a second structure type predicts that RbZnBi (space group P63/mmc) (type: half-Heusler) has a [V(half-Heusler) − V(initial)]/V(initial) of -10.6 % and a change in DFT band gap on going to the half-Heusler structure of 0.00 eV.